DFT results

Ti-W-Al compound TiWAl [P63/mmc, #194]
functional: DFT-PBEsol
elastic constant C33: 449.8 GPa
elastic constant C44: 48.21 GPa
Drude plasma energy (mean over directions): 4.017 eV
Drude plasma energy (in the basal plane): 4.325 eV
Drude plasma energy (along c): 3.317 eV
resistivity times mean free path, ρλ (mean over directions): 13.94 10⁻¹⁶ Ω m²

TiNbSi2As2 [P4mm, #99]
functional: DFT-PBEsol
elastic constant C33: 311.6 GPa
elastic constant C44: 102.2 GPa
Poisson's ratio (Hill average): 0.205
longitudinal speed of sound in a polycrystal: 6.988 km/s
transverse speed of sound in a polycrystal: 4.258 km/s
elastic Debye temperature: 560.7 K

W-Al-Cu compound WAl2Cu [P4/mmm, #123]
functional: DFT-PBEsol
elastic constant C33: 202.2 GPa
elastic constant C44: 69.42 GPa
Poisson's ratio (Hill average): 0.342
longitudinal speed of sound in a polycrystal: 5.207 km/s
transverse speed of sound in a polycrystal: 2.550 km/s
elastic Debye temperature: 353.3 K

hafnium zirconium vanadium silicide HfZrV2Si2 [I4mm, #107]
functional: DFT-PBEsol
elastic constant C33: 342.1 GPa
elastic constant C44: 108.8 GPa
Poisson's ratio (Hill average): 0.314

V6CN2 [P312, #149]
functional: DFT-PBEsol
elastic constant C33: 486.7 GPa
elastic constant C44: 158.9 GPa
Poisson's ratio (Hill average): 0.269
longitudinal speed of sound in a polycrystal: 8.885 km/s
transverse speed of sound in a polycrystal: 4.995 km/s
elastic Debye temperature: 760.9 K

potassium lithium zirconium fluoride KLiZrF6 [P312, #149]
functional: DFT (LDA)
elastic constant C33: 36.37 GPa
elastic constant C44: 19.58 GPa
Poisson's ratio (Hill average): 0.316
longitudinal speed of sound in a polycrystal: 4.109 km/s
transverse speed of sound in a polycrystal: 2.131 km/s
elastic Debye temperature: 289.1 K

TaHfS3Se [P3m1, #156]
functional: rVV10
elastic constant C33: 48.64 GPa
elastic constant C44: 12.25 GPa
Poisson's ratio (Hill average): 0.236

Zr-Sc-Cd compound Zr3ScCd4 [I4mm, #107]
functional: DFT-PBEsol
elastic constant C33: 115.1 GPa
elastic constant C44: 65.17 GPa
Poisson's ratio (Hill average): 0.302
longitudinal speed of sound in a polycrystal: 4.269 km/s
transverse speed of sound in a polycrystal: 2.272 km/s
elastic Debye temperature: 273.1 K

Ta-Sc-Ru compound TaSc2Ru3 [P4/mmm, #123]
functional: DFT-PBEsol
elastic constant C33: 328.9 GPa
elastic constant C44: 74.14 GPa
Poisson's ratio (Hill average): 0.289
longitudinal speed of sound in a polycrystal: 5.572 km/s
transverse speed of sound in a polycrystal: 3.035 km/s
elastic Debye temperature: 401.9 K

gallium tin iodide Ga2SnI6 [R3, #146]
functional: rVV10
elastic constant C33: 21.56 GPa
elastic constant C44: 5.65 GPa
Poisson's ratio (Hill average): 0.294

barium strontium telluride BaSr2Te3 [P-3m1, #164]
functional: DFT-PBEsol
elastic constant C33: 52.45 GPa
elastic constant C44: 28.79 GPa
Poisson's ratio (Hill average): 0.255
longitudinal speed of sound in a polycrystal: 3.477 km/s
transverse speed of sound in a polycrystal: 1.994 km/s
elastic Debye temperature: 196.2 K

tantalum vanadium indium carbide TaV3In2C2 [P3m1, #156]
functional: DFT-PBEsol
elastic constant C33: 290.9 GPa
elastic constant C44: 117.0 GPa
Poisson's ratio (Hill average): 0.235
longitudinal speed of sound in a polycrystal: 5.992 km/s
transverse speed of sound in a polycrystal: 3.527 km/s
elastic Debye temperature: 487.8 K

titanium molybdenum selenide TiMo2Se6 [P3m1, #156]
functional: HSE06+D3(BJ)
elastic constant C33: 71.84 GPa
elastic constant C44: 25.98 GPa
Poisson's ratio (Hill average): 0.220

zirconium copper arsenide Zr2CuAs4 [P-4m2, #115]
functional: DFT-HSE06
elastic constant C33: 135.7 GPa
elastic constant C44: 66.31 GPa
Poisson's ratio (Hill average): 0.261
longitudinal speed of sound in a polycrystal: 5.314 km/s
transverse speed of sound in a polycrystal: 3.021 km/s
elastic Debye temperature: 378.5 K

magnesium yttrium zirconium nitride MgY2ZrN4 [I-42m, #121]
functional: PBE0
elastic constant C33: 147.4 GPa
elastic constant C44: 61.91 GPa
Poisson's ratio (Hill average): 0.349
longitudinal speed of sound in a polycrystal: 6.261 km/s
transverse speed of sound in a polycrystal: 3.011 km/s
elastic Debye temperature: 398.2 K

LaIrAl6 [P4/mmm]
functional: DFT-PBEsol
elastic constant C33: 159.6 GPa
elastic constant C44: 54.74 GPa
Poisson's ratio (Hill average): 0.264
longitudinal speed of sound in a polycrystal: 5.625 km/s
transverse speed of sound in a polycrystal: 3.186 km/s
elastic Debye temperature: 394.2 K